Mg2CdSnSe4 [Pmm2, orthorhombic] by rev-vdW-DF2 => enthalpy of formation -0.53 eV atom⁻¹
Re3B [Cmcm, orthorhombic], under 3 GPa by PW91 => density of states N(E) averaged over approximately E_F ± 0.2 eV 0.552 states/eV per atom
WTiS2Te2 [P-6m2] by LDA => net magnetic moment μ 0.00 μ_B/atom
MgCd3S2Te2 [P3m1, trigonal] by PET-OMAD-S (machine-learned potential) => c44 13.42 GPa, Poisson's ratio (Hill) 0.361, polycrystalline longitudinal sound velocity 3.695 km s⁻¹, isotropic aggregate V_S 1.724 km s⁻¹, Debye characteristic temperature from elastic data 188.8 K